Simulation summary

Calculations on MoOCl3 (P2_1/c) with r2SCAN+U+rVV10 yield a nearest neighbours (Mo–O) of 1.65 Å and a nearest neighbours (Mo–Cl) of 2.29 Å.

With HSE06, we obtain for LiAcPH (P4/nmm) a computed band gap of 1.23 eV.

With r2SCAN, we obtain for K2Pb(OH)6 (R-3) an electrons per atom (filled shells, K 3p) of 6.0, a band centre from the valence band top (filled shells, K 3p) of -11.06 eV, an electrons per atom (filled shells, Pb 6s) of 0.9, a band centre from the valence band top (filled shells, Pb 6s) of -6.85 eV, an electrons per atom (filled shells, Pb 6p) of 1.0 and a band centre from the valence band top (filled shells, Pb 6p) of -3.28 eV.

With r2SCAN, we obtain for LaHfRh2 (Cmcm) a volume of 20.6 Å³ per atom.

Calculations on PtGeTe (Pmn2_1) with r2SCAN yield an interband ε2 (0.5 eV) of 1.2, an interband ε2 (0.75 eV) of 3.7, an interband ε2 (1 eV) of 6.8, an interband ε2 (1.25 eV) of 11, an interband ε2 (1.5 eV) of 19 and an interband ε2 (2 eV) of 26.

With r2SCAN, we obtain for Ca2Ni12Ge7 (P-6) a states at the Fermi level of 0.65 per eV per atom.

With r2SCAN, we obtain for Ca3Fe2Cu2As4 (P2/c) an elastic constant (C46) of 5.1 GPa.

Calculations on BaOs2O8 (C2/m) with r2SCAN yield a Neel temperature of 27 K, a mean field temperature of 47 K, a Curie Weiss temperature of -51 K, a magnon bandwidth of 33 meV, a fastest magnon speed of 15 km/s and a slowest magnon speed of 4.0 km/s.